Calculated properties

Task: estimate the r2SCAN result for KBiTeO6 [P312].
Answer: average atomic basin volume of potassium from Bader analysis 21.0 Å3, average atomic basin volume of bismuth from Bader analysis 13.2 Å3, average atomic basin volume of tellurium from Bader analysis 8.8 Å3 and average atomic basin volume of oxygen from Bader analysis 17.2 Å3

Task: estimate the r2SCAN+rVV10 result for Rb4OF2 [Pbam, no. 55].
Answer: average atomic basin volume of rubidium from Bader analysis 26.4 Å3, average atomic basin volume of oxygen from Bader analysis 20.2 Å3 and average atomic basin volume of fluorine from Bader analysis 18.4 Å3

Q: What does r2SCAN give for Rh2WIn [P4/mmm, no. 123]?
A: The average atomic basin volume of rhodium from Bader analysis is 16.4 Å3, the average atomic basin volume of tungsten from Bader analysis is 13.9 Å3 and the average atomic basin volume of indium from Bader analysis is 15.3 Å3.

Task: estimate the r2SCAN result for Mg6Au10Zn [P-31m].
Answer: average atomic basin volume of magnesium from Bader analysis 5.6 Å3, average atomic basin volume of gold from Bader analysis 25.3 Å3 and average atomic basin volume of zinc from Bader analysis 14.3 Å3

Task: estimate the r2SCAN result for Mg4NiPd3 [R-3m].
Answer: average atomic basin volume of magnesium from Bader analysis 5.5 Å3, average atomic basin volume of nickel from Bader analysis 21.5 Å3 and average atomic basin volume of palladium from Bader analysis 26.1 Å3

Task: estimate the r2SCAN+rVV10 result for C12H11NO3 [Pc].
Answer: average atomic basin volume of carbon from Bader analysis 10.3 Å3, average atomic basin volume of hydrogen from Bader analysis 5.7 Å3, average atomic basin volume of oxygen from Bader analysis 16.8 Å3 and average atomic basin volume of nitrogen from Bader analysis 13.4 Å3

Task: estimate the r2SCAN result for LaAg2In2 [I4/mmm, no. 139].
Answer: average atomic basin volume of lanthanum from Bader analysis 25.1 Å3, average atomic basin volume of silver from Bader analysis 24.5 Å3 and average atomic basin volume of indium from Bader analysis 24.0 Å3

Task: estimate the r2SCAN result for CsZn4As3 [P4/mmm, no. 123].
Answer: average atomic basin volume of cesium from Bader analysis 36.6 Å3, average atomic basin volume of zinc from Bader analysis 15.0 Å3 and average atomic basin volume of arsenic from Bader analysis 29.8 Å3

Q: What does r2SCAN+rVV10 give for K2Ag3Br8 [C2/m, no. 12]?
A: The average atomic basin volume of potassium from Bader analysis is 22.3 Å3, the average atomic basin volume of silver from Bader analysis is 19.1 Å3 and the average atomic basin volume of bromine from Bader analysis is 37.3 Å3.

Q: What does r2SCAN give for Ti5Ni7 [P-3m1]?
A: The average atomic basin volume of titanium from Bader analysis is 10.8 Å3 and the average atomic basin volume of nickel from Bader analysis is 14.2 Å3.

Q: What does r2SCAN+rVV10 give for LiNO2·H2O [P21/c, no. 14]?
A: The average atomic basin volume of lithium from Bader analysis is 3.2 Å3, the average atomic basin volume of nitrogen from Bader analysis is 11.0 Å3, the average atomic basin volume of hydrogen from Bader analysis is 1.9 Å3 and the average atomic basin volume of oxygen from Bader analysis is 16.5 Å3.

Q: What does r2SCAN+U give for NdMn3V4O12 [R-3, no. 148]?
A: The average atomic basin volume of neodymium from Bader analysis is 14.9 Å3, the average atomic basin volume of manganese from Bader analysis is 9.3 Å3, the average atomic basin volume of vanadium from Bader analysis is 7.4 Å3 and the average atomic basin volume of oxygen from Bader analysis is 11.3 Å3.

Q: What does r2SCAN give for Hf3Zn2Al [P4/mmm, no. 123]?
A: The average atomic basin volume of hafnium from Bader analysis is 17.1 Å3, the average atomic basin volume of zinc from Bader analysis is 18.6 Å3 and the average atomic basin volume of aluminum from Bader analysis is 19.4 Å3.

Q: What does r2SCAN give for Y2CoGa [P21/m, no. 11]?
A: The average atomic basin volume of yttrium from Bader analysis is 17.9 Å3, the average atomic basin volume of cobalt from Bader analysis is 25.1 Å3 and the average atomic basin volume of gallium from Bader analysis is 28.3 Å3.

Q: What does r2SCAN+rVV10 give for C14H12ClNO2S [P-1, no. 2]?
A: The average atomic basin volume of carbon from Bader analysis is 10.1 Å3, the average atomic basin volume of hydrogen from Bader analysis is 5.6 Å3, the average atomic basin volume of oxygen from Bader analysis is 16.6 Å3, the average atomic basin volume of nitrogen from Bader analysis is 13.5 Å3, the average atomic basin volume of sulfur from Bader analysis is 25.3 Å3 and the average atomic basin volume of chlorine from Bader analysis is 31.0 Å3.

Task: estimate the r2SCAN result for Y4AlSe3 [Pm-3m].
Answer: average atomic basin volume of yttrium from Bader analysis 17.0 Å3, average atomic basin volume of aluminum from Bader analysis 34.2 Å3 and average atomic basin volume of selenium from Bader analysis 32.1 Å3

Q: What does r2SCAN give for LiHo4Ge4 [Pnma]?
A: The average atomic basin volume of lithium from Bader analysis is 3.8 Å3, the average atomic basin volume of holmium from Bader analysis is 17.9 Å3 and the average atomic basin volume of germanium from Bader analysis is 30.6 Å3.

Q: What does r2SCAN+rVV10 give for Y3ZnTe [C2/m]?
A: The average atomic basin volume of yttrium from Bader analysis is 22.5 Å3, the average atomic basin volume of zinc from Bader analysis is 28.9 Å3 and the average atomic basin volume of tellurium from Bader analysis is 38.3 Å3.

Task: estimate the r2SCAN result for YScPt2Ga4 [Amm2, no. 38].
Answer: average atomic basin volume of yttrium from Bader analysis 14.7 Å3, average atomic basin volume of scandium from Bader analysis 11.7 Å3, average atomic basin volume of platinum from Bader analysis 24.5 Å3 and average atomic basin volume of gallium from Bader analysis 16.3 Å3

Q: What does r2SCAN give for Sc6Pt13In4 [Im-3m, no. 229]?
A: The average atomic basin volume of scandium from Bader analysis is 11.5 Å3, the average atomic basin volume of platinum from Bader analysis is 21.6 Å3 and the average atomic basin volume of indium from Bader analysis is 18.2 Å3.

Task: estimate the r2SCAN result for La3Pd3Cu2 [Cmcm, no. 63].
Answer: average atomic basin volume of lanthanum from Bader analysis 23.0 Å3, average atomic basin volume of palladium from Bader analysis 25.0 Å3 and average atomic basin volume of copper from Bader analysis 17.7 Å3

Q: What does r2SCAN give for K2NiH6 [Fm-3m, no. 225]?
A: The average atomic basin volume of potassium from Bader analysis is 21.7 Å3, the average atomic basin volume of nickel from Bader analysis is 11.6 Å3 and the average atomic basin volume of hydrogen from Bader analysis is 11.0 Å3.

Q: What does r2SCAN give for HfTi5N4 [C2/m, no. 12]?
A: The average atomic basin volume of hafnium from Bader analysis is 10.3 Å3, the average atomic basin volume of titanium from Bader analysis is 12.2 Å3 and the average atomic basin volume of nitrogen from Bader analysis is 11.7 Å3.

Q: What does r2SCAN give for Sc3Mg3Pt2 [P-62m, no. 189]?
A: The average atomic basin volume of scandium from Bader analysis is 12.8 Å3, the average atomic basin volume of magnesium from Bader analysis is 15.5 Å3 and the average atomic basin volume of platinum from Bader analysis is 39.3 Å3.

Task: estimate the r2SCAN result for MgRuZn4 [Immm, no. 71].
Answer: average atomic basin volume of magnesium from Bader analysis 5.5 Å3, average atomic basin volume of ruthenium from Bader analysis 20.1 Å3 and average atomic basin volume of zinc from Bader analysis 14.9 Å3

Q: What does r2SCAN give for CeGa [Cmcm, no. 63]?
A: The average atomic basin volume of cerium from Bader analysis is 25.5 Å3 and the average atomic basin volume of gallium from Bader analysis is 27.2 Å3.

Q: What does r2SCAN give for La5Ir2AgIn2 [P4/mbm, no. 127]?
A: The average atomic basin volume of lanthanum from Bader analysis is 24.6 Å3, the average atomic basin volume of iridium from Bader analysis is 28.7 Å3, the average atomic basin volume of silver from Bader analysis is 32.4 Å3 and the average atomic basin volume of indium from Bader analysis is 37.6 Å3.

Task: estimate the r2SCAN result for Sr2AuGa3 [Pmm2, no. 25].
Answer: average atomic basin volume of strontium from Bader analysis 20.2 Å3, average atomic basin volume of gold from Bader analysis 33.1 Å3 and average atomic basin volume of gallium from Bader analysis 26.7 Å3

Task: estimate the r2SCAN+U result for pyrochlore Hg2Mn2SF6.
Answer: average atomic basin volume of mercury from Bader analysis 19.7 Å3, average atomic basin volume of manganese from Bader analysis 10.1 Å3, average atomic basin volume of sulfur from Bader analysis 20.8 Å3 and average atomic basin volume of fluorine from Bader analysis 14.4 Å3

Task: estimate the r2SCAN+rVV10 result for La3As2Te [P-3m1].
Answer: average atomic basin volume of lanthanum from Bader analysis 23.6 Å3, average atomic basin volume of arsenic from Bader analysis 35.7 Å3 and average atomic basin volume of tellurium from Bader analysis 42.7 Å3

Task: estimate the r2SCAN+rVV10 result for Y6CoI10 [P-1, no. 2].
Answer: average atomic basin volume of yttrium from Bader analysis 17.2 Å3, average atomic basin volume of cobalt from Bader analysis 33.5 Å3 and average atomic basin volume of iodine from Bader analysis 47.5 Å3

Task: estimate the r2SCAN result for V2CuSn [P4/mmm, no. 123].
Answer: average atomic basin volume of vanadium from Bader analysis 12.5 Å3, average atomic basin volume of copper from Bader analysis 15.2 Å3 and average atomic basin volume of tin from Bader analysis 20.9 Å3